First-principles data

formula & space group & case & functional & remark & result \\
\hline
Li3Al2GaO6 & Cm & - & DFT-LDA & - & volume 10 Å³ per atom \\
(010)-oriented β-B$_2$O$_3$ surface & - & 6.9 Å thick & GAM & - & ionization energy 7.8 eV \\
ScTiCo2 & Fm-3m & (110) surface, 6.4 Å film & r2SCAN meta-GGA & doubtful & magnetic moment 0.1 μB per atom \\
Al$_2$S$_2$Se & #109 & - & r2SCAN meta-GGA & - & density 2.675 g/cm³; mean distance to the nearest neighbour 2.285 Å; lattice constant a 6.855 Å; lattice constant c 10.41 Å; mean distance from Al to its 4 nearest neighbours 2.305 Å \\